DFT results

When C16H14Cl2CuN4S2 (P21/c) is calculated with r²SCAN+rVV10, the bulk-to-shear modulus ratio is 3.17, the speed of longitudinal sound waves is 3.51 km/s, the transverse speed of sound is 1.65 km/s, the mean acoustic wave velocity is 1.86 km/s, the Θ_D is 249 K and the κ_L,min is 0.76 W m⁻¹ K⁻¹. We ran r²SCAN on Cu3Sr (Pmmn) and found that its density of states at the Fermi energy is 0.36 per eV per atom.